Simulation summary

CuAlO2 (P4/mmm) by LDA → density of states within about 0.2 eV of the Fermi energy 0.248 states/eV per atom, average Fermi velocity 1.818 10⁵ m/s
ordered CrSe0.5Te0.5 (P-6m2) by PBEsol → density of states within about 0.2 eV of the Fermi energy 0.739 states/eV per atom, average Fermi velocity 3.327 10⁵ m/s, DOS spin polarization near E_F 40.60 %, largest single-site spin moment (m_max) 3.239 μB
ordered Ba0.5Ca0.5Pd2Bi2 (I4/mmm) by WC → density of states within about 0.2 eV of the Fermi energy 0.533 states/eV per atom
Mn2GaAl2Ge (P4mm), biaxially strained by +1.6% in the (001) plane, cell otherwise fixed by PBE → density of states within about 0.2 eV of the Fermi energy 0.328 states/eV per atom, DOS spin polarization near E_F -12.32 %, largest single-site spin moment (m_max) 2.018 μB, average in-plane stress (tensile positive) 3.966 GPa